| formula | space group | system | functional | remark | enthalpy relative to the rocksalt structure [meV/atom] |
|---|---|---|---|---|---|
| GeS | P6₃mc | external pressure of 2 GPa | MACE-MPA-0 (machine-learned potential) | - | 180.0 |
| wurtzite LiF | P6₃mc | external pressure of 6 GPa | SevenNet-l3i5 (machine-learned potential) | - | 53.43 |
| VN | P6₃/mmc | external pressure of 9 GPa | LDA | doubtful: it includes the strain energy of another functional's geometry | -75.67 |